Calculated properties

potassium lead chloride [P2_1/c, monoclinic]; BEEF-vdW; lattice parameter a 9.048 Å; b-axis lattice constant 8.355 Å; c 12.841 Å; β 90.56 degrees
Cs2Hg3I8 [Cm, monoclinic], r2SCAN+rVV10 optimized structure; r²SCAN with spin-orbit coupling; theoretical band gap 1.80 eV